Calculated properties

| Formula | Symmetry | Method | Net moment [μB per atom] |
|---|---|---|---|
| Cs2SnBr2F2 | Pnma | r2SCAN+rVV10 | 0.00 |
| FeAlF6 | R-3 | r2SCAN+U | 0.00 |
| Hf3NbN4 | Pm-3m | r2SCAN | 0.00 |
| Zn4Sn3TaN8 | Cm | r2SCAN | 0.00 |
| KTlRe2O8 | P1 | r2SCAN | 0.00 |
| TaRu7 | P-6m2 | r2SCAN | 0.00 |
| TlIn3Te3 | Pnnm | r2SCAN+rVV10 | 0.00 |
| Rb2Ba2SbP | Cmm2 | r2SCAN+rVV10 | 0.00 |